Computed values

r²SCAN predicts that CaNiIn4 (Cmcm) has an ε2^inter(3 eV) of 14 and an ε2^inter(5 eV) of 5.4.
r²SCAN gives Mg14NiBi (P-6m2) an ε2^inter(0.5 eV) of 117, an ε2^inter(0.75 eV) of 89, an ε2^inter(1 eV) of 65, an ε2^inter(1.25 eV) of 52, an ε2^inter(1.5 eV) of 43 and an ε2^inter(2 eV) of 23.
r²SCAN gives Ca2Au3Ga4Sb (#115) an ε2^inter(0.5 eV) of 74, an ε2^inter(0.75 eV) of 67, an ε2^inter(1 eV) of 37, an ε2^inter(1.25 eV) of 25, an ε2^inter(1.5 eV) of 19 and an ε2^inter(2 eV) of 18.
r²SCAN gives LaPtZn2Ga (Imm2) an ε2^inter(0.5 eV) of 76, an ε2^inter(0.75 eV) of 56, an ε2^inter(1 eV) of 46, an ε2^inter(1.25 eV) of 33, an ε2^inter(1.5 eV) of 22 and an ε2^inter(2 eV) of 12.
r2SCAN+rVV10 gives Cs2Se3S2 (C2/m) an ε2^inter(3 eV) of 4.0 and an ε2^inter(5 eV) of 2.3.
r²SCAN predicts that ScMnP (#189) has an ε2^inter(3 eV) of 11 and an ε2^inter(5 eV) of 8.1.
r²SCAN gives SrMg3Ir (Pm-3m) an ε2^inter(0.5 eV) of 2.8, an ε2^inter(0.75 eV) of 9.8, an ε2^inter(1 eV) of 5.3, an ε2^inter(1.25 eV) of 4.1, an ε2^inter(1.5 eV) of 3.9 and an ε2^inter(2 eV) of 11.
r²SCAN predicts that TiNiRhCu (#47) has an ε2^inter(3 eV) of 22 and an ε2^inter(5 eV) of 8.1.
r²SCAN predicts that Cu6AuZn (P-6m2) has an ε2^inter(3 eV) of 6.6 and an ε2^inter(5 eV) of 5.1.
r²SCAN gives MgRu4Sn3 (#139) an ε2^inter(0.5 eV) of 14, an ε2^inter(0.75 eV) of 4.5, an ε2^inter(1 eV) of 3.0, an ε2^inter(1.25 eV) of 4.2, an ε2^inter(1.5 eV) of 6.7 and an ε2^inter(2 eV) of 16.
r²SCAN predicts that Ca2La2Pt3 (R-3m) has an ε2^inter(0.5 eV) of 77, an ε2^inter(0.75 eV) of 31, an ε2^inter(1 eV) of 20, an ε2^inter(1.25 eV) of 14, an ε2^inter(1.5 eV) of 14 and an ε2^inter(2 eV) of 7.8.
r²SCAN gives CaMgPd2 (P4/mmm) an ε2^inter(0.5 eV) of 43, an ε2^inter(0.75 eV) of 42, an ε2^inter(1 eV) of 20, an ε2^inter(1.25 eV) of 10, an ε2^inter(1.5 eV) of 7.5 and an ε2^inter(2 eV) of 10.